DFT results

| Formula | Symmetry | System | Theory | Remark | Electron effective mass m* [m₀] |
|---|---|---|---|---|---|
| Ga<sub>6</sub>P<sub>4</sub>SbAs | Pm, no. 6 | -1.2% biaxial strain parallel to (001) | DFT-PBEsol | doubtful | 0.17 |
| PbCd<sub>2</sub>SSe<sub>2</sub> | P-3m1, no. 164 | - | GLLB-SC | - | 0.22 |